At the LDA level, antiperovskite Sr3NSb (Pm-3m) (+2.4% biaxial strain in the (111) plane) shows a strain energy Es of 11.11 meV atom⁻¹ and an avg. in-plane stress (+ = tension) of 2.726 GPa.
At the Tersoff (force field) level, 3C-SiC (F-43m) (under uniaxial strain of +2% in the [001] direction) shows a strain energy Es of 3.933 meV atom⁻¹ and a σ_uniaxial (tensile > 0) of 6.143 GPa.